Computed values

Calculations on the unimolecular decomposition of Si(SiCl$_{3}$)Cl$_{2}$(g) to Si(SiCl$_{3}$)Cl(g) and Cl(g) with CCSD(T)//ωB97X-D3(BJ) (remark: not checked against measurements) yield a bond cleavage energy at 0 K of 3.38 eV.

With CCSD(T)//PBE0-D3(BJ), we obtain for the gas-phase reaction YCl3(NCMe) → YCl3 + MeCN (NCMe: acetonitrile) (remark: not checked against measurements) a bond dissociation energy at 298 K (as an enthalpy) of 129.5 kJ/mol.

With r2SCAN meta-GGA, we obtain for the C$_{Al}$–C$_{Al}$ complex in alpha-alumina (charge +2, atom: Al with 6 O at 1.79 to 2.26 Å, 3.1 Å from the defect) a ground-state Bader charge of Al of 2.50 e and a Bader charge difference Δq of Al (defective minus pristine crystal) of -0.01 e.

Calculations on a surface Rh atom (bonded to 9 Rh, and to Si of the adsorbate; 0.1 Å above the adsorbate-free surface's top heavy atom) beside reacted SiMe2Cl2 (split into C2H6ClSi (on Rh) and Cl (on Rh)) on bare Rh(111) (coverage 1.01 per nm²) with r2SCAN+rVV10 (remark: other products may be lower) yield a smallest bond length d(Rh–Rh) of 2.67 Å, a d$_{max}$(Rh–Rh) of 2.72 Å and a substrate–adsorbate bond distance d(Rh–Si) of 2.28 Å.

Calculations on F⁻ formation from gaseous CF$_{3}$COF by electron-induced ion-pair dissociation, leaving CF$_{2}$CFO⁺ (parent molecule: trifluoroacetyl fluoride) with ωB97M-V//ωB97X-D3(BJ) (remark: not checked against measurements) yield a thermochemical reaction threshold ΔE(0 K) of 11.11 eV.

With RPBE//rev-vdW-DF2, we obtain for Ru–CH$_{3}$C(CH)CHC(CH$_{2}$)CH$_{3}$ bond cleavage in adsorbed Ru(CH$_{3}$C(CH)CHC(CH$_{2}$)CH$_{3}$) on Ru(10-15), with both fragments staying adsorbed (remark: this method puts whole depositions too far uphill) a ΔE$_{r}$ (each adsorbed species calculated separately) of 0.78 eV.

With ωB97M-V//r2SCAN+rVV10, we obtain for the reaction C2H3O2* + NH3 → AcOH + NH2* at a full inhibitor layer of acetic acid (bound by AcOH + OH* → C2H3O2* + H2O; 0.7 per nm²) on amorphous SiO$_{2}$ with a methylated surface, used as a model of SiOCH, having 2.8 Si-CH$_{3}$ and 1.4 OH per square nanometer (lateral cell area: 1.45 nm²) (remark: r2SCAN+rVV10 missed its lab check on layers' densities and losses; one patch of a glass that a learned potential made; the slab may have a lower form) a barrier height measured from the adsorbed state of 0.75 eV, an apparent barrier (transition state vs. separated reactants) of 0.44 eV, a final-state energy with products adsorbed, relative to reactants at infinite separation of -0.11 eV, an overall reaction energy, separated reactants to separated products of 0.45 eV and a product desorption energy of 0.56 eV.

Calculations on substitutional Na on the Pb site at the 180° domain wall lying in the (100) plane of tetragonal PbTiO$_{3}$ (biaxially clamped to SrTiO$_{3}$ along a and b, defect charge state -1, located at (0, 0, 0) of the paraelectric parent cell, periodic wall area 65 Å² per defect, wall moved without bending) with LDA on r2SCAN+rVV10 geometries (remark: not checked against measurements; uncorrected for its images' field, which can attract the wall; may not be converged with the cell's length) yield an activation energy for the domain wall to step through the defect (easier direction) of 0.297 eV, a migration barrier for the domain-wall step through the defect, harder direction of 0.390 eV, an overall energy barrier for the domain wall to pass the defect, easier direction of 0.464 eV and a highest overall energy barrier for domain-wall motion past the defect in the harder direction of 0.465 eV.

With r2SCAN+rVV10, we obtain for the (010) 180° domain wall in orthorhombic Pca21 Hf$_{0.5}$Zr$_{0.5}$O$_{2}$ (with the tetragonal pattern kept and the polar layers in register, cations ordered in planes that alternate along c, at -1% biaxial strain across the polar axis) an average bond length of Hf in the domain interior of 2.135 Å, an average bond length of Zr in the domain interior of 2.150 Å, a mean bond distance around Hf atoms at the domain wall of 2.147 Å, a mean bond distance around Zr atoms at the domain wall of 2.172 Å, an avg. Hf bond length, DW migration TS of 2.175 Å and an avg. Zr bond length, DW migration TS of 2.189 Å.

Calculations on the gas-phase reaction SiH3Cl + HF → SiH3F + HCl with transition-state theory on ωB97M-V//PBE0-D3(BJ) (remark: not checked against measurements; the barrier from the reactants' complex may be much higher) yield a log10(k$_{obs}$/s⁻¹) under pseudo-first-order conditions, 100 Pa co-reactant, 200 °C of -7.8, a log10(k$_{obs}$/s⁻¹) under pseudo-first-order conditions, 100 Pa co-reactant, 300 °C of -5.8 and a log10(k$_{obs}$/s⁻¹) under pseudo-first-order conditions, 100 Pa co-reactant, 400 °C of -4.4.

With HSE06 ΔSCF on r2SCAN+rVV10 geometries, we obtain for a Cl atom (bonded to Hf; one of 2 alike) of intact adsorbed HfCl4 on AlN (0001) face with adsorbed fluorine (F/top-layer Al atomic ratio = 0.75) (at a coverage of 1.00/nm²) (remark: not checked against measurements; the slab has an unscreened polarization field; a bond of the surface opens) a chemical shift ΔE$_{b}$ of the chlorine 2p3/2 binding energy relative to chlorine bonded to hafnium in HfCl$_{4}$ vapour of -1.32 eV.

Calculations on the reaction AlH(acac)* → AlH* + acac* on Al/Rh-terminated RhAl(110) (acac: acetylacetonate) with rev-vdW-DF2 (remark: this method missed its lab check; the saddle has no imaginary mode on a rigid slab; DFT didn't follow the whole path) yield a transition-state energy relative to the adsorbed reactant of 1.97 eV.

Calculations on a peroxo species hosting self-trapped holes (charge state +2) in the amorphous phase of Ga$_{2}$O$_{3}$ (on atoms within a few Å of an O site at the top of the valence band, originally bonded to Ga at 1.84 Å, Ga at 1.90 Å) with DD-PBE0 (remark: a learned potential made the glass; not checked against measurements, and a related check on crystals missed; a single hole may be bound too weakly; one site in one model; includes a lasting rearrangement of the glass) yield a correlation energy U including structural relaxation of 0.02 eV.

With r2SCAN meta-GGA, we obtain for 0.463 at.% Bi-substituted Ge (Fd-3m, impurity density 2.0×10²⁰ cm⁻³) (periodic array of neutral dopants, at the undoped r2SCAN lattice, conduction band edge taken at L) (remark: the same calculation in HSE06 missed its lab check) a relative SOC correction to m$_{opt}$ for the undoped host with rigid bands at the same electron concentration n of 0.0 %.

Calculations on dissociative electron ionisation of an isolated BFI molecule into BF⁺, atomic iodine and 2 outgoing electrons with PBE0-D3(BJ)//ωB97X-D3(BJ) (remark: not checked against measurements) yield a thermochemical reaction threshold ΔE(0 K) of 12.46 eV.

With LC-ωPBE-D3(BJ)/SMD//B3LYP-D4, we obtain for the aqueous hydrolysis of the silicon model compound Si(SiH$_{3}$)$_{2}$(OH)-SiH$_{3}$ at the Si-Si bond (1 further explicit water, in pure water, direct path with no adduct) (remark: this method missed its lab check) a Gibbs free energy of the reactant complex relative to the separated reactants at 25 °C of 13.1 kJ/mol, a Gibbs energy of the transition state relative to the separated reactants (Si-O forms, Si-Si breaks and H transfer, 25 °C) of 143.9 kJ/mol and a Gibbs free energy change from the separated reactants to the product complex at 25 °C of -59.5 kJ/mol.